{"compound": "FeSi-type OsSi", "space_group": "P213", "method": "GGA-PBEsol", "median of the optical transition energies [eV]": 2.729}
{"compound": "triclinic ordered ZnAs1.25P0.75", "space_group": "P1", "method": "HSE", "median of the optical transition energies [eV]": 4.895}
{"compound": "monoclinic CdAl4As4Se", "space_group": "Cm", "method": "PBEsol+D3", "median of the optical transition energies [eV]": 4.292}
{"compound": "orthorhombic K3AgH4", "space_group": "Imm2", "method": "EV93", "median of the optical transition energies [eV]": 5.393}
{"compound": "tetragonal ordered Si0.25Ge0.75O2", "space_group": "P-4", "method": "HSE06+BSE", "median of the optical transition energies [eV]": 9.982}
{"compound": "pyrochlore lutetium titanate", "space_group": "Fd-3m", "method": "HSE", "median of the optical transition energies [eV]": 8.776}
{"compound": "rhombohedral SrSnH6", "space_group": "R-3", "method": "r²SCAN", "median of the optical transition energies [eV]": 6.227}
{"compound": "orthorhombic RaAg2SiS4", "space_group": "I222", "method": "r²SCAN", "median of the optical transition energies [eV]": 6.411}
{"compound": "monoclinic ordered Sr0.75Ca0.25ZrO3", "space_group": "Pm", "method": "HSE", "median of the optical transition energies [eV]": 10.16}
{"compound": "TeO2", "space_group": "Pmc21", "method": "GW (G0W0@r2SCAN)", "median of the optical transition energies [eV]": 7.888}
{"compound": "monoclinic Cd2Nb2O7 (cadmium pyroniobate)", "space_group": "C2/m", "method": "GGA-PBEsol", "median of the optical transition energies [eV]": 7.176}
{"compound": "Ag2CdGeS4", "space_group": "Pmn21", "method": "CAM-B3LYP", "median of the optical transition energies [eV]": 9.790}
{"compound": "monoclinic Cu2ZnGa2S5", "space_group": "Cm", "method": "mTASK", "median of the optical transition energies [eV]": 7.197}
{"compound": "monoclinic ordered GeSe0.25Te0.5S0.25", "space_group": "Cm", "method": "B3PW91", "remark": "doubtful", "median of the optical transition energies [eV]": 2.588}
{"compound": "trigonal RaAlSiH", "space_group": "P3m1", "method": "HLE17", "median of the optical transition energies [eV]": 3.275}
{"compound": "tetragonal CuGa2AsS2", "space_group": "I-4m2", "method": "GAM", "median of the optical transition energies [eV]": 4.606}
{"compound": "monoclinic La3AgO6", "space_group": "P2/m", "method": "HSE12", "median of the optical transition energies [eV]": 8.945}
{"compound": "tetragonal Na6S2O9", "space_group": "I4/mmm", "method": "MS-B86bl", "remark": "doubtful: the cell isn't fully relaxed", "median of the optical transition energies [eV]": 11.86}
{"compound": "triclinic YCuMo2O8", "space_group": "P-1", "method": "HSE", "median of the optical transition energies [eV]": 6.422}
{"compound": "SrBi2O6", "space_group": "P-31m", "method": "mBJ", "median of the optical transition energies [eV]": 8.538}
{"compound": "rhombohedral ordered MgZr0.5Ti0.5O3", "space_group": "R3", "method": "GGA-PBEsol", "median of the optical transition energies [eV]": 7.239, "ΔH_mix relative to MgTiO3 (R3c) and MgZrO3 (R3c) [meV per atom]": 11.94}
{"compound": "orthorhombic bismuth metasilicate", "space_group": "Cmc2_1", "method": "r²SCAN", "median of the optical transition energies [eV]": 7.552}
{"compound": "tetragonal Sr3PbBa2B2N6", "space_group": "I4mm", "method": "r²SCAN", "median of the optical transition energies [eV]": 5.001, "ΔH_mix relative to Sr2BaBN3 (P4/mmm) and Pb2BaBN3 (P4/mmm) [meV per atom]": -37.29}
{"compound": "monoclinic ordered Ga0.2Al0.8As0.4Sb0.6", "space_group": "Cm", "method": "r²SCAN", "median of the optical transition energies [eV]": 4.153}